GaN, layered hexagonal, buckling suppressed by constraint, La dopant on 33.3% of cation sites, lattice-matched in plane to wurtzite (0001), biaxially strained by +1%, one SQS supercell (Ga32La16N48) / DFT-LDA (remark: the same calculation in HSE06 missed its lab check) / calculated electronic band gap (counting any defect levels): 0.91 eV
perovskite SrTiO3 supercell of 4 formula units with 1 O replaced by N and another 1 by F, Pm-symmetry configuration, lowest in energy of those found, stress σ = 0 / HSE06 on r²SCAN+rVV10 geometries (remark: not checked against measurements; functionals give different space groups) / calculated electronic band gap: 2.91 eV
Be-substituted wurtzite AlN, 12.5% on cation sites, with 4.17% of N sites vacant to compensate, zero external stress, random alloy modelled by one Al42Be6N46 SQS / HSE06 on r²SCAN+rVV10 geometries (remark: this method missed its lab check) / calculated electronic band gap (counting any defect levels): 3.28 eV
polar orthorhombic (Pca21) Hf0.5Zr0.5O2 with Sc on 12.5% of the cation sites and compensating vacancies on 3.12% of the O sites, (001) thin film under -2% biaxial strain, one quasirandom Hf14Zr14Sc4O62 supercell / HSE06 on r²SCAN+rVV10 geometries (remark: not checked against measurements; the polar phase is strongly distorted) / calculated electronic band gap (counting any defect levels): 5.30 eV
ZB AlN containing 25% calcium and 25% titanium (cation basis), zero external stress, random alloy modelled by one Al24Ca12Ti12N48 SQS / HSE06 on r²SCAN+rVV10 geometries (remark: this method missed its lab check) / calculated electronic band gap (counting any defect levels): 1.90 eV
Hf0.5Zr0.5O2 (Pca2₁) doped with Ti at 6.25% of the cation sublattice, biaxially strained (0%) (001) film, single Hf15Zr15Ti2O64 SQS, coherent polarization reversal, O-crossing path through Pbcm (cation planes traversed) / HSE06 on r²SCAN+rVV10 geometries / calculated electronic band gap (at the transition state): 4.72 eV
heterobilayer with MoSe2 on top of polar CuBiP2Se6, commensurate 2×2/1×1 heterobilayer, strain applied to the polar layer, whose dipole points at MoSe2 on its Cu side / rev-vdW-DF2 (remark: not checked against measurements) / calculated electronic band gap: 1.15 eV
polar orthorhombic (Pca21) Hf0.5Zr0.5O2 with Gd on 6.25% of the cation sites and compensating vacancies on 1.56% of the O sites, uniform switching through the tetragonal structure, (111) film, ε_biax = +2%, one quasirandom Hf15Zr15Gd2O63 cell / HSE06 on r²SCAN+rVV10 geometries (remark: the tetragonal structure is distorted; 4f levels left out) / calculated electronic band gap (at the transition state): 5.17 eV